Mg11Zn4TiS16 (P1), (1-11) surface by r2SCAN => E_surf 0.6 J/m^2